Q: What does Boltzmann equation in the hybrid HSE06, with Pt's mass set to 48 give for PtVO4 in C2/m (temperature: 300, mass of: Pt, mass: 48.0) (remark: without scattering by spins)?
A: The κL along b at 300 K (BTE, HSE06, one element's mass modified) is 49.73 W/(m K) and the c-axis κL at 300 K (HSE06, phonon BTE, one element's mass modified) is 13.72 W/(m K).

Task: estimate the Boltzmann equation in the hybrid HSE06, with O's mass set to 4 result for rock-salt NiO (temperature: 300, mass of: O, mass: 4.0) (remark: without scattering by spins).
Answer: κL along b at 300 K (BTE, HSE06, one element's mass modified) 84.67 W/(m K) and c-axis κL at 300 K (HSE06, phonon BTE, one element's mass modified) 84.67 W/(m K)

Task: estimate the Boltzmann equation in the hybrid HSE06, with Mn's mass set to 9 result for ZnMnS2 in #115 (temperature: 300, mass of: Mn, mass: 9.0) (remark: without scattering by spins).
Answer: κL along b at 300 K (BTE, HSE06, one element's mass modified) 20.73 W/(m K) and c-axis κL at 300 K (HSE06, phonon BTE, one element's mass modified) 16.98 W/(m K)